Computed values

A complex of the F interstitial and the O interstitial (Fᵢ–Oᵢ) in diamond cubic Si (charge 0, spin 1/2, about Cs symmetry, nucleus: Si with 3 Si at 2.31 to 2.33 Å and 1 F at 2.40 Å, with the most spin) was studied in PBEsol on HSE06 geometries (remark: this charge is never the stable one; the isotropic part lacks core polarization), where its Fermi-contact hyperfine coupling a for silicon-29 equals -98.1 MHz and its anisotropic part b of the silicon-29 hyperfine interaction (where A∥ = a + 2b) equals -30.1 MHz.